Crystal & System & Theory & Remark & ΔE$_{B}$(Zn 2p) with respect to the pristine-film Zn average [eV] \\
\hline
non-crystalline InGaZnO$_{4}$ & Zn atom (neighbours O at 1.88, 1.89 and 1.94 Å; nearest metal Zn at 2.84 Å; 2.19 Å from the defect) at an O vacancy (charge +2; the missing O was bonded to 2 In and 2 Zn; nearest metals Zn at 2.2 Å, In at 2.4 Å, In at 2.4 Å, Ga at 3.0 Å and Zn at 3.5 Å) & r2SCAN ΔSCF & not checked against measurements; a learned potential made the glass; includes a lasting rearrangement of the glass; without the cell's charged background, about 0.2 eV higher per unit of positive charge & 0.81 \\